First-principles data

amorphous Ga-Zn oxide (Ga:Zn = 2:1), O atom (bonded to 3 Ga; 2.71 Å from the defect) at an O vacancy holding one H (charge +1; as H on metal; the missing O was bonded to 2 Ga and 1 Zn; nearest metals Ga at 2.1 Å, Zn at 2.4 Å, Ga at 2.5 Å, Ga at 2.6 Å and Zn at 3.2 Å) by r2SCAN meta-GGA (remark: not checked against measurements; a learned potential made the glass; without the cell's charged background, about 0.2 eV higher per unit of positive charge; with the core hole its sign may differ) => initial-state O 1s binding-energy shift (relative to its element's mean in the defect-free film) -0.01 eV, initial-state O 1s binding-energy shift (relative to the same atom without the defect) -0.09 eV
amorphous In-Ga-Zn oxide (In:Ga:Zn = 10:1:1), O atom (bonded to 3 In and 1 Ga; 2.52 Å from the defect) at an O vacancy holding two H (charge 0; as two H on metals; the missing O was bonded to 2 In and 1 Ga; nearest metals In at 1.8 Å, In at 2.1 Å, Ga at 2.9 Å, In at 3.2 Å and In at 3.5 Å) by r2SCAN meta-GGA (remark: not checked against measurements; a learned potential made the glass; with the core hole its sign may differ) => initial-state O 1s binding-energy shift (relative to its element's mean in the defect-free film) 0.41 eV, initial-state O 1s binding-energy shift (relative to the same atom without the defect) 0.12 eV
InGaZnO$_4$ (amorphous, low density, 5.53 g/cm³), O atom (bonded to 2 In and 1 Ga; 3.90 Å from the defect) at interstitial H (charge -1; as H on metal; nearest metals Ga at 1.5 Å, Ga at 2.7 Å, Ga at 2.8 Å, Ga at 3.2 Å and Zn at 3.3 Å) by r2SCAN meta-GGA (remark: not checked against measurements; a learned potential made the glass; usually not the lowest form at this charge; includes a lasting rearrangement of the glass; without the cell's charged background, about 0.2 eV higher per unit of positive charge; with the core hole its sign may differ) => initial-state O 1s binding-energy shift (relative to its element's mean in the defect-free film) -0.27 eV, initial-state O 1s binding-energy shift (relative to the same atom without the defect) 0.15 eV
amorphous indium-gallium oxide (1:2 In:Ga), O atom (bonded to 3 Ga; 3.14 Å from the defect) at interstitial H (charge +1; as a hydroxyl; nearest metals Ga at 2.5 Å, In at 2.6 Å, Ga at 2.7 Å, Ga at 2.8 Å and In at 3.2 Å) by r2SCAN meta-GGA (remark: not checked against measurements; a learned potential made the glass; without the cell's charged background, about 0.2 eV higher per unit of positive charge; with the core hole its sign may differ) => initial-state O 1s binding-energy shift (relative to its element's mean in the defect-free film) -0.05 eV, initial-state O 1s binding-energy shift (relative to the same atom without the defect) 0.11 eV